Computed values

Crystal & Symmetry & System & Method & Remark & Result & experiment \\
\hline
(100) ZnSiO$_3$ surface & C2/m, No. 12 & slab thickness = 11.8 Å & HSE06@PBE & - & calculated bandgap 3.06 eV & - \\
HfZrC$_2$ & R$\bar{3}$m, No. 166 & - & MACE-MPA-0 (machine-learned potential) & - & V/N 12.9 Å^3/atom & - \\
ZrTiInN & P$\bar{6}$m2, No. 187 & - & r2SCAN meta-GGA & - & D(E) averaged from about 0.4 eV below to about 0.4 eV above E$_F$ 0.473 states/eV per atom & - \\
Pb2F2ClBr & P4mm & - & HSE06@PBE & - & calculated widest gap in the density of states around E$_F$ 3.952 eV; calculated HOMO-LUMO energy gap ΔE$_{HL}$ 3.952 eV & - \\
Mo2S3Te & Cm & sheet, 2 layers & r2SCAN+D3(BJ) & - & CBM effective mass 0.58 m_0 & - \\
WMoS2Te2 & Cm & sheet, 2 layers & HSE06@PBE & - & calculated bandgap 1.39 eV & - \\
BaCl$_2$ & - & (001)-oriented slab, t ≈ 9 Å, outermost Cl atoms replaced with Br & HSE06 hybrid DFT & - & IP 7.66 eV & - \\
(100) CaNi$_2$As$_2$ surface & I4/mmm, No. 139 & slab thickness = 4.1 Å & DFT-LDA & - & workfunction 4.12 eV & - \\
WO$_3$ & P4/mmm, No. 123 & neutral oxygen vacancy (site 2 of 2), biaxial ε$_∥$ = +2% on (001), 32 atoms/cell & WC & doubtful & M$_{tot}$ per cell 0.166 μ_B; largest on-site spin moment 0.037 μ_B & - \\
SnBiSbTe4 & R3m & sheet, 1 layer & rev-vdW-DF2 & - & IP 5.21 eV & - \\
Pb$_5$Se$_3$Te$_2$ & C2/m, No. 12 & - & PET-OMAD-S (machine-learned potential) & - & V/N 30.4 Å^3/atom & - \\
ZrTi$_2$NbB$_8$ & Cmmm, No. 65 & - & r2SCAN meta-GGA & - & calculated bandgap 0.00 eV & - \\
(0001) quartz-type GeO$_2$ surface & - & slab thickness = 13.3 Å & r2SCAN+SOC & - & calculated smallest valence-to-conduction band gap at the same k-point 4.084 eV & bulk GeO2 (hexagonal, quartz type, P3121): band gap = 6.6 eV \\
ZrNi4Zn & F-43m & - & LAK & - & D(E) averaged from about 0.4 eV below to about 0.4 eV above E$_F$ 0.645 states/eV per atom & - \\
rock-salt HfC & Fm-3m & (001) surface, 4.7 Å film & MACE-MPA-0 (machine-learned potential) & - & specific surface energy 1.99 J m-2 & HfC (phase not stated): mean surface energy = 1.825 J/m² (1773 K, multiphase equilibrium) \\
Ge$_3$Sn & Cm, No. 8 & - & r2SCAN meta-GGA & - & heat of formation 0.07 eV per atom & - \\
(010) PtNiSi$_2$ surface & Pmn2$_1$, No. 31 & slab thickness = 16.2 Å & DFT (PBE) & - & mean NN distance 2.358 Å; geometric slab thickness excluding atomic radii 15.20 Å; minimum interatomic distance 2.306 Å & - \\
(110) B2 YAu surface & Pm$\bar{3}$m, No. 221 & slab thickness = 7.6 Å & PET-OMAD-S (machine-learned potential) & - & specific surface energy 0.97 J m-2 & - \\
HfCoNiSi2 & I-4m2 & - & PBE+rVV10L & doubtful: it includes the strain energy of another functional's geometry & heat of formation -0.75 eV per atom & - \\
HfSSe & P3m1 & neutral H interstitial, 27-atom cell, from the pure elements & DFT (PBE) & doubtful: it includes the strain energy of another functional's geometry & E$_{form}$ 1.02 eV & - \\
WTe$_2$ & - & atomically thin sheet & DFT (PBE) & - & workfunction 4.39 eV & - \\
Co2CrSi & Fm-3m & neutral Co vacancy, 32-atom cell, from the pure elements & rSCAN & doubtful: it includes the strain energy of another functional's geometry & E$_{form}$ 1.11 eV & - \\
Sn$_2$CdSeTe$_2$ & P2$_1$/m, No. 11 & - & DFT (PBE) & - & V/N 29.6 Å^3/atom & - \\
(110) zinc-blende GaAs surface & F$\bar{4}$3m, No. 216 & slab thickness = 10.0 Å & revTPSS & doubtful: it includes the strain energy of another functional's geometry & specific surface energy 0.61 J m-2 & surface energy = 0.86 J/m² (zinc-blende, (110) face) \\